DFT results

Task: estimate the r2SCAN+DMFT at 600 K with a fixed double counting result for orthorhombic Mn2Co4B3 in Pmma, orthorhombic (double counting: fixed, bands: r2scan, kelvin: 600).
Answer: relative DMFT spectral weight of the magnetic ions at the poorer gap edge (taken as 0 for no gap or a gap set by a wide band) 0.00 %